Simulation summary

LDA on r²SCAN+rVV10 geometries gives a freestanding (010)-oriented Hf0.5Zr0.5O2 thin film 6 cation layers thick, cut from the ferroelectric orthorhombic Pca2_1 phase ([001] polar axis, Hf and Zr on alternating atomic planes, HCl adsorbed on both surfaces at 1 per 27 Å² each) (remark: not checked against measurements; the bare film is only metastable) a mean HCl uptake energy per molecule, relative to the adsorbate-free film (negative if downhill) of -2.343 eV. r²SCAN on r²SCAN+rVV10 geometries predicts that an isolated slab with 5 metal-atom layers built from bulk P42/nmc HfO2 in the (101) orientation (HCl adsorbed on both surfaces at 1 per 45 Å² each, indexed to lattice parameters 3.6, 3.6 and 5.2 Å) (remark: not checked against measurements; the bare film is only metastable) has a mean HCl uptake energy per molecule, relative to the adsorbate-free film (negative if downhill) of -2.056 eV.